Calculations on ordered Ga0.75Al0.25Sb (010) in No. 8 (4.3 Å thick film) with PBE+D4 yield a calculated direct gap Eg,dir of 1.352 eV.